When ordered K0.25Li0.75 (Fm-3m) is calculated with r2SCAN (remark: doubtful: the cell and its end members may not have kept one structure), the mixing enthalpy (reference states: K and Li, both in space group Im-3m) is 175.0 meV per atom.

We ran MACE-MPA-0 (machine-learned potential) on the (110) surface of B2 ScRh (Pm-3m) (11.3 Å film) and found that its surface energy is 1.51 J m-2.

We ran r2SCAN on neutral platinum on the cobalt site (PtCo) (next to 2 Co, 2 Pd and 6 Si) in Co2PtPdSi4 (Pm) (32-atom cell) and found that its DOS near EF (about ±0.4 eV) is 0.221 states/eV per atom.

When a (0001) film of Al (about 12 Å thick, with In for the outermost Al) is calculated with LDA, the WF is 3.91 eV.

We ran PET-OMat-S (machine-learned potential) on a neutral niobium vacancy defect (VNb) in TiNbGe4 (Amm2) (30-atom cell, from the pure elements) and found that its defect formation energy is 1.09 eV.

When SrLaPd4As4 (C2/m) is calculated with PET-OMat-S (machine-learned potential), the formation enthalpy is -0.84 eV atom⁻¹.

When a two-dimensional crystal of WO2Cl2 (Pmc21) (1 layer) is calculated with rev-vdW-DF2, the cleavage energy is 0.08 J m-2.

We ran PBEsol on the Ta2WRu(110) surface (P4/mmm) (11.2 Å film) and found that its average nearest-neighbor distance ⟨dNN⟩ is 2.673 Å, its distance between the top and bottom atomic planes of the slab is 8.912 Å and its shortest interatomic distance is 2.574 Å.

When the TiVC2(11-20) surface (R-3m) (6.0 Å film) is calculated with PBE, the surface energy is 3.22 J m-2.

We ran PBEsol on a neutral hafnium vacancy defect (VHf) (site 2 of 2) in Hf2ZrTa3N6 (P3m1) (48-atom cell, from the pure elements) and found that its defect formation energy is 1.57 eV.

When neutral silver on the sodium site (AgNa) (site 1 of 2) in Na3AgS2 (Ibam) (24-atom cell, from the pure elements) is calculated with PBEsol, the defect formation energy is 1.80 eV.

When titanium at the gallium position (TiGa) in ordered AgIn0.5Ga0.5Te2 (I-4) (1 in 5) is calculated with PBE, the net spin magnetization integrated over the cell is 0.989 Bohr magnetons and the largest atomic spin magnetic moment is 0.870 Bohr magnetons.

We ran PBEsol on a neutral Te vacancy in SnGeSeTe (R3m) (28-atom cell, from the pure elements) (remark: doubtful) and found that its defect formation energy is 1.92 eV.

We ran LDA on neutral phosphorus on the selenium site (PSe) in Mg4P2Se (P4/mmm) (28-atom cell) and found that its DOS near EF (about ±0.4 eV) is 0.483 states/eV per atom.

When chlorine at the selenium position (ClSe) (site 2 of 5) in Cd3Mg3SSe5 (P3m1) (1 in 20) is calculated with PBE (remark: doubtful), the energy of substitution is 0.51 eV.

When the ordered Ga0.5Al0.5P(11-20) surface (P3m1) (3.9 Å film) is calculated with LDA, the valence band maximum below the vacuum level is 6.06 eV.

When the ordered Mg0.25Zn0.75O(100) surface (Imm2) (3.5 Å film) is calculated with PBEsol, the average nearest-neighbor distance ⟨dNN⟩ is 1.886 Å, the distance between the top and bottom atomic planes of the slab is 1.936 Å and the shortest interatomic distance is 1.849 Å.

When the (010) surface of TaNbO5 (P21/m) (7.7 Å film) is calculated with PBE, the average nearest-neighbor distance ⟨dNN⟩ is 1.868 Å, the distance between the top and bottom atomic planes of the slab is 6.314 Å and the shortest interatomic distance is 1.818 Å.

We ran PBEsol on HfSiO4 (I41md) (remark: doubtful: the cell and its end members may not have kept one structure) and found that its formation energy referenced to the P42/mnm phases of SiO2 and HfO2 is 158.8 meV per atom.

When phosphorus at the selenium position (PSe) in PtSeTe (P3m1) (11.1% P) is calculated with LDA+SOC, the DOS near EF (about ±0.4 eV) is 0.319 states/eV per atom.

We ran SevenNet-l3i5 (machine-learned potential) on the Pr2O3(0001) surface (P-3m1) (5.9 Å film) and found that its surface energy is 0.75 J m-2.

When GeSi2 (P3m1) is calculated with HSE03, the computed band gap is 0.99 eV.

When the YNi2Si2(100) surface (I4/mmm) (5.9 Å film) is calculated with PBE (remark: doubtful), the DOS near EF (about ±0.2 eV) is 0.648 states/eV per atom.

When the PtNiGe(100) surface (I-4m2) (3.9 Å film) is calculated with PBE, the average nearest-neighbor distance ⟨dNN⟩ is 2.382 Å, the distance between the top and bottom atomic planes of the slab is 2.103 Å and the shortest interatomic distance is 2.352 Å.